Pt substituting for Si (Pt_Si) in 4H-SiC (P6_3mc) (at the h site of Si, total magnetic moment 3 μ_B for q = -1 and 2 μ_B for q = -2) was studied in HISS (remark: such values missed their lab check), where its emission width at 0 K (hole capture at charge -2) equals 0.34 eV.

Ba5Al5Sn (P-6m2) (r2SCAN structure) was studied in r2SCAN with spin–orbit coupling + Boltzmann transport with a constant relaxation time (remark: the same calculation in r2SCAN missed its lab check on Hall coefficients for a constant mean free path), where its ordinary weak-field Hall coefficient at 295 K (negative if electron-like) (field along a) equals 8.61 ×10⁻¹⁰ m³/C, its ordinary weak-field Hall coefficient at 295 K (negative if electron-like) (field along c) equals -15.0 ×10⁻¹⁰ m³/C and its ordinary weak-field Hall coefficient at 295 K (negative if electron-like) (averaged over directions) equals 0.740 ×10⁻¹⁰ m³/C.

BHCl* dissociation to BH* + Cl* at the (110) surface of tungsten was studied in r2SCAN+rVV10//rev-vdW-DF2 (remark: the same calculation in rev-vdW-DF2 missed its lab check), where its activation barrier from the adsorbed reactant equals 0.39 eV.

Within r2SCAN+rVV10, Sn-substituted perovskite SrTiO3 (3 Sn on Ti sites per 8 formula units) (single SQS, zero stress, space group P1) (remark: not checked against measurements) is found to have a largest displacement of O from its ideal site of 0.45 Å.